Simulation summary

With r2SCAN, we obtain for FeRh4Al3 (I4/mmm) a total magnetic moment per atom of 0.00 μB/atom.
With r2SCAN+U, we obtain for the cesium chromium tin chloride CsCrSnCl₆ (F4̄3m) a V/N of 30.4 Å³/atom.
With r2SCAN, we obtain for BaMg₂Zn₂ intermetallic (I4/mmm) a total magnetic moment per atom of 0.00 μB/atom.
Calculations on Co3CrO5(OH)3 (Pm) with r2SCAN yield a shear modulus μ of 147 GPa and a Young modulus of 361 GPa.
With r2SCAN, we obtain for BeB₂ON₂ (Cmc2₁) a D_calc of 3.30 g/cc and a cohesive energy Ec of 6.48 eV/atom.
Calculations on Zr₂Ir₂Sn intermetallic (Immm) with r2SCAN yield a formation energy per atom of -0.76 eV/atom.
With r2SCAN, we obtain for VBN₂ (R3m) a formation energy per atom of -0.94 eV/atom.
Calculations on AlKSi₂O₆ (I4₁) with r2SCAN0 yield a total magnetic moment per atom of 0.00 μB/atom.
With r2SCAN, we obtain for the rubidium potassium vanadium oxide RbK₂VO₄ (Ccc2) a V/N of 18.5 Å³/atom.
Calculations on Ba₄Sr₈Au₃ intermetallic (P3̄m1) with r2SCAN yield a D_calc of 4.04 g/cc and a cohesive energy Ec of 2.52 eV/atom.
With r2SCAN, we obtain for CeRu6B5 (P-6) a formation energy per atom of -0.28 eV/atom.
With r2SCAN+rVV10, we obtain for the cesium thallium iodide CsTl₄I₅ (Cmmm) a D_calc of 6.53 g/cc, a signed distance to the hull of all other phases (positive above) of 26 meV per atom and a cohesive energy Ec of 2.66 eV/atom.